DFT results

r²SCAN, averaged at 300 K, over all directions predicts that Zn3SeS2 (Cc, No. 9) has an avg. mh* of 0.76 m_0.
r²SCAN+rVV10, without spin-orbit coupling, averaged at 300 K, over all directions predicts that ZrVO4 (zirconium vanadium oxide) (P2/c, No. 13) has an avg. mh* of 2.33 m_0.
r²SCAN+rVV10, without spin-orbit coupling, averaged at 300 K, over all directions predicts that NaTlS3 (Cm) has an avg. mh* of 2.30 m_0.
r²SCAN+rVV10, averaged at 300 K gives AgCd2AlSe4 (silver cadmium aluminum selenide) (I-42m, No. 121) an avg. mh* of 1.34 m_0.
r²SCAN, averaged at 300 K, over all directions gives CaSc2S4 (Pnma) an avg. mh* of 0.80 m_0.
r²SCAN+rVV10, without spin-orbit coupling, averaged at 300 K, over all directions predicts that Ba3In2O5Cl2 (I4/mmm, No. 139) has an avg. mh* of 0.84 m_0.
r²SCAN+rVV10, without spin-orbit coupling, averaged at 300 K, over all directions gives Ga4GeSb2Te (I-42m, No. 121) an avg. mh* of 0.29 m_0.
r²SCAN, averaged at 300 K, over all directions predicts that Ge(TeO3)2 (P21/c, No. 14) has an avg. mh* of 2.99 m_0.